Calculated properties

At the LC-ωPBE-D3(BJ)/SMD//B3LYP-D4 level, the aqueous oxidation of the Si-P bond of SiH2(OH)-PH2 (a cluster model of phosphorus-doped silicon) by H2O2 (3 further explicit waters, etchant at 1 mol/L, an alternative to the lowest path found, multistep oxidation) (remark: this method missed its lab check) shows a largest free energy barrier at 25 °C measured from the reactants or any preceding minimum of 145.2 kJ mol⁻¹.